DFT results

compound; space group; method; result
Hf₄Ni₂S; C2/m; r²SCAN; "average Bader charge of Hf 1.28 e; average Bader charge of Ni -1.71 e; average Bader charge of S -1.71 e"
CaCdSnO4; Imma; r²SCAN; "average Bader charge of Ca 1.60 e; average Bader charge of Cd 1.27 e; average Bader charge of Sn 2.51 e; average Bader charge of O -1.34 e"
La3Zn4Ga4; Immm; r²SCAN; "average Bader charge of La 1.47 e; average Bader charge of Zn -0.38 e; average Bader charge of Ga -0.72 e"
BaTe2; Pnma; r2SCAN+rVV10; "average Bader charge of Ba 1.37 e; average Bader charge of Te -0.68 e"
Y₂IrPtSi₄; Amm2; r²SCAN; "average Bader charge of Y 1.76 e; average Bader charge of Ir -2.62 e; average Bader charge of Pt -2.36 e; average Bader charge of Si 0.37 e"
RbInTiF6; Cm; r2SCAN+U; "average Bader charge of Rb 0.92 e; average Bader charge of In 0.96 e; average Bader charge of Ti 2.57 e; average Bader charge of F -0.74 e"
Sr₂MgIrGa₂; Ibam; r²SCAN; "average Bader charge of Sr 1.26 e; average Bader charge of Mg 1.38 e; average Bader charge of Ir -1.41 e; average Bader charge of Ga -1.24 e"
Ti₃WMn₂; P4/mmm; r²SCAN; "average Bader charge of Ti 1.07 e; average Bader charge of W -1.49 e; average Bader charge of Mn -0.85 e"
RbNaTaCl₆; P3̄1c; r2SCAN+rVV10; "average Bader charge of Rb 0.89 e; average Bader charge of Na 0.88 e; average Bader charge of Ta 2.32 e; average Bader charge of Cl -0.68 e"
Pb₄GdSb₃O₁₃; R3m; r²SCAN; "average Bader charge of Pb 1.39 e; average Bader charge of Gd 2.20 e; average Bader charge of Sb 3.09 e; average Bader charge of O -1.31 e"
Ba₂CaBi₂CuF₁₄; C2/c; r2SCAN+U; "average Bader charge of Ba 1.76 e; average Bader charge of Ca 1.70 e; average Bader charge of Bi 2.23 e; average Bader charge of Cu 1.43 e; average Bader charge of F -0.79 e"
YIr4Si2; P42/mnm; r²SCAN; "average Bader charge of Y 1.83 e; average Bader charge of Ir -0.95 e; average Bader charge of Si 0.99 e"
Ta₂WCr; P4/mmm; r²SCAN; "average Bader charge of Ta 0.51 e; average Bader charge of W -0.80 e; average Bader charge of Cr -0.23 e"
Y5Zn2Al; I4/mcm; r²SCAN; "average Bader charge of Y 1.30 e; average Bader charge of Zn -1.96 e; average Bader charge of Al -2.47 e"
ordered LaMg₀.₂₅Zn₀.₇₅; Pmmm; r²SCAN; "average Bader charge of La 0.98 e; average Bader charge of Mg -0.25 e; average Bader charge of Zn -1.22 e"
Ga4Al3; C2/m; r²SCAN; "average Bader charge of Ga -0.46 e; average Bader charge of Al 0.61 e"
Ti₁₀CrSb₅; I422; r²SCAN; "average Bader charge of Ti 0.95 e; average Bader charge of Cr -0.93 e; average Bader charge of Sb -1.72 e"
ordered CsBa₀.₅Ca₀.₅Br₃; Pmmn; r2SCAN+rVV10; "average Bader charge of Cs 0.88 e; average Bader charge of Ba 1.54 e; average Bader charge of Ca 1.55 e; average Bader charge of Br -0.81 e"
Eu₂H₃Br; P3̄m1; r²SCAN; "average Bader charge of Eu 1.43 e; average Bader charge of H -0.69 e; average Bader charge of Br -0.81 e"
vacancy-ordered double perovskite Cs2TcCl6; Fm-3m; r2SCAN+rVV10; "average Bader charge of Cs 0.88 e; average Bader charge of Tc 1.72 e; average Bader charge of Cl -0.58 e"
La₂Pd₁₂P₇; P3̄; r²SCAN; "average Bader charge of La 1.62 e; average Bader charge of Pd -0.10 e; average Bader charge of P -0.29 e"
Sr7CaCo4Fe4O24; R3m; r2SCAN+U; "average Bader charge of Sr 1.63 e; average Bader charge of Ca 1.65 e; average Bader charge of Co 1.77 e; average Bader charge of Fe 1.97 e; average Bader charge of O -1.17 e"
orthorhombic YF3; Pnma; r²SCAN; "average Bader charge of Y 2.43 e; average Bader charge of F -0.81 e"
Pd₇Pt₂Bi₂; Imm2; r²SCAN; "average Bader charge of Pd -0.12 e; average Bader charge of Pt -0.30 e; average Bader charge of Bi 0.71 e"
Sc₂VIr₅B₂; P4/mbm; r²SCAN; "average Bader charge of Sc 1.69 e; average Bader charge of V 1.27 e; average Bader charge of Ir -0.96 e; average Bader charge of B 0.07 e"
Ba₅Ga₂Bi; I4/mcm; r²SCAN; "average Bader charge of Ba 1.03 e; average Bader charge of Ga -1.54 e; average Bader charge of Bi -1.97 e"
La₂Zn₂In; P4/mbm; r²SCAN; "average Bader charge of La 1.16 e; average Bader charge of Zn -0.73 e; average Bader charge of In -0.86 e"
Cs2BiCuBr6; Fm-3m; r2SCAN+rVV10; "average Bader charge of Cs 0.86 e; average Bader charge of Bi 1.43 e; average Bader charge of Cu 0.66 e; average Bader charge of Br -0.63 e"
Na₂NiRhO₄; P2/m; r2SCAN+U; "average Bader charge of Na 0.87 e; average Bader charge of Ni 1.31 e; average Bader charge of Rh 1.50 e; average Bader charge of O -1.13 e"
Sr₂Mg₁₇; P6₃/mmc; r²SCAN; average Bader charge of Sr 1.28 e
CeHIBr; P3̄m1; r2SCAN+rVV10; "average Bader charge of Ce 1.84 e; average Bader charge of H -0.60 e; average Bader charge of I -0.58 e; average Bader charge of Br -0.66 e"
SrCaCuO3; Imm2; r2SCAN+U; "average Bader charge of Sr 1.55 e; average Bader charge of Ca 1.57 e; average Bader charge of Cu 0.95 e; average Bader charge of O -1.36 e"